Simulation summary

orthorhombic Mg2Ga2PN in Imma was studied in r²SCAN (remark: doubtful: the cell and its end members may not have kept one structure), where its enthalpy of mixing ΔH_mix from the P4/nmm end members MgGaN and MgGaP equals 122.2 meV per atom.

Within PBEsol, tetragonal Mg4Ga4P3N in I4mm (remark: doubtful: the cell and its end members may not have kept one structure) is found to have an enthalpy of mixing ΔH_mix from the P4/nmm end members MgGaN and MgGaP of 66.48 meV per atom.